| crystal | symmetry | case | theory | calculated band-gap energy [eV] |
|---|---|---|---|---|
| monoclinic ordered SrLuCuSe$_{1.5}$S$_{1.5}$ | Cm, monoclinic | +3% uniaxial strain along [010], other dimensions held | PBEsol+D3(BJ) | 1.19 |
| TaW5Ti2 | I4/mmm | - | r2SCAN+SOC | 0.00 |
| tetragonal TiNbGa$_{6}$ | P4/mmm, tetragonal | - | r2SCAN meta-GGA | 0.00 |
| tetragonal VNi$_{2}$Si$_{2}$ | I4/mmm, tetragonal | - | HSEsol | 0.00 |